First-principles data

chalcopyrite MgSiP2 in I-42d, Rh substituting for Si, 1 in 10 | PBEsol | substitution energy 1.59 eV
Al2Zn2Ca in P4/nmm | PBEsol | energy of formation -0.26 eV/atom
STO (SrTiO3) in R-3 | HSE06 | calculated smallest direct gap 5.450 eV; vs experiment: SrTiO3 (cubic perovskite): smallest direct gap = 3.75 eV (298 K, Gamma-Gamma)
GaIn3Ti2Dy in Fmm2 | PBEsol | net moment 0.66 μB/atom